Computed values

| Crystal | Symmetry | System | Method | Change in net magnetic moment per vacancy [μ_B] |
|---|---|---|---|---|
| zinc telluride | F-43m | neutral tellurium vacancy defect | r²SCAN+rVV10 | 0.00 |
| raspite (PWO) | - | neutral oxygen vacancy defect | r²SCAN | 0.00 |